DFT results

[GGA-PBEsol] Co2YGe (Cmcm): volume = 15.6 A^3/atom
[OFR2] Cr2V2NbTa (P-4m2), superlattice, 2/2 stacking: volume = 14.1 A^3/atom
[PET-MAD-S 1.6+D3(BJ) (machine-learned potential)] CdZnAs4 (F222), superlattice, 1/1 stacking: volume = 22.8 A^3/atom
[GGA-PBEsol] Sn2Cr3V3 (R-3), superlattice, 2/2 stacking: volume = 13.9 A^3/atom